Computed values

When Be_Al in AuAl2 (purple plague) (Fm-3m, cubic) is calculated with DFT (r2SCAN), the Bader charge of Be is 1.47 e, the magnetic moment of Be is 0 μB, the relaxation volume is -5.2 Å³, the shortest Be-Au distance is 2.56 Å and the shortest Be-Al distance is 2.96 Å.

We ran DFT (r2SCAN) on Li on Be's site next to a vacancy of O in wurtzite BeO (P63mc) (charge +1, atom: Be with 3 O at 1.54 to 1.55 Å, 2.1 Å from the defect) and found that its Bader charge of Be (ground state) is 1.70 e and its change in the Bader charge of Be (from the perfect crystal) is -0.02 e.

When Be on Al's site in TiAl3 (I4/mmm) (the lowest of the inequivalent sites) is calculated with DFT (r2SCAN), the Bader charge of Be is 0.14 e, the magnetic moment of Be is 0 μB, the relaxation volume is -5.3 Å³, the shortest Be-Al distance is 2.62 Å and the shortest Be-Ti distance is 2.87 Å.

When Be migration by the vacancy mechanism in ScAl (Pm-3m) (on Sc's site, paired with a vacancy of Sc) is calculated with DFT (r2SCAN), the Bader charge of Be (at the transition state) is -0.85 e, the magnetic moment of Be (at the transition state) is 0 μB, the relaxation volume (at the transition state) is -14.6 Å³, the shortest Be-Sc distance (at the transition state) is 2.58 Å and the shortest Be-Al distance (at the transition state) is 2.68 Å.